Calculated properties

crystal	space group	case	method	result
Cd2OS	Cm	(010) surface, 5.8 Å film	HISS	CBM depth below vacuum 3.88 eV
Ga₃Co₅	Cmmm, No. 65	-	r2SCAN meta-GGA	lattice parameter along the a axis 5.684 Å; b lattice parameter 8.082 Å; lattice parameter c 4.033 Å
ZnRh₄Hf₅	P4/mmm, No. 123	(110) facet, 9.3 Å film	DFT (PBEsol)	near-Fermi-level density of states (DOS, window half-width ≈ 0.2 eV) 0.663 states/eV per atom
AgRh₂Sr₆	P3̄1m, No. 162	(112̄0) facet, 3.7 Å film	DFT (PBEsol)	work function 2.50 eV